crystal	space group	functional	density [g/cm³]	energy above competing phases [meV/atom]
FePdOCl3	P2_1/m, monoclinic	r2SCAN+U+rVV10	4.01	22